First-principles data

At the HSE06 ΔSCF on r²SCAN+rVV10 geometries level, a surface Y atom (bonded to 5 O, and to F and O of the adsorbate; 1.6 Å below the adsorbate-free surface's top heavy atom) beside the adsorbed product of the step OH* + CF3COOH → O2CCF3* + H2O on hydroxylated bixbyite Y₂O₃(111) surface with 3.1 bridging OH groups per nm² (adsorbed at an areal density of 0.52/nm²) (remark: its lab check passed, but had no case like this; its calibration, in a metal, may not carry over; the product may have lower forms; less sure for a transition metal in a compound) shows an Y 3d5/2 BE (vs. E_vac of the adsorbate-free surface, one-point calibration to experiment) of 160.30 eV.